Simulation summary

HSE06 gives the Al-Cu pair (Al_Si–Cu_i) in α-quartz SiO2 (in its lowest form at each charge) (remark: not checked against measurements) a formation energy relative to the unstrained crystal at -1.5% hydrostatic volume strain, defect charge 0 of 66 meV, a formation energy relative to the unstrained crystal at +1.5% hydrostatic volume strain, defect charge 0 of -62 meV, a ΔE_form (-2% biaxial strain, (001) plane, q = 0) of 197 meV, a ΔE_form (+2% biaxial strain, (001) plane, q = 0) of -176 meV, a formation enthalpy change of the defect in charge state 0 with uniaxial loading along [100] to -1% strain, preferred orientation of 30 meV and a formation enthalpy change of the defect in charge state 0 with uniaxial loading along [100] to +1% strain, preferred orientation of -57 meV.
HSE06 predicts that the Au-Li pair (Au_Si–Li_i) in diamond cubic Si (Fd-3m) (in its lowest form at each charge) has a formation enthalpy change ΔHf of the defect (q = -1, EF = E_VBM) at -1.5% hydrostatic volumetric strain of 79 meV, a formation enthalpy change ΔHf of the defect (q = -1, EF = E_VBM) at +1.5% hydrostatic volumetric strain of -79 meV, an E_f(ε) − E_f(0) for charge state q = -1 with EF at the VBM, biaxial strain ε = -2% in the (001) plane, most favorable orientation of -36 meV, an E_f(ε) − E_f(0) for charge state q = -1 with EF at the VBM, biaxial strain ε = +2% in the (001) plane, most favorable orientation of -411 meV, a change in defect formation energy at -1% strain under uniaxial stress along [110] for charge state -1, most favorable orientation, Fermi level at the VBM of -105 meV and a change in defect formation energy at +1% strain under uniaxial stress along [110] for charge state -1, most favorable orientation, Fermi level at the VBM of -103 meV.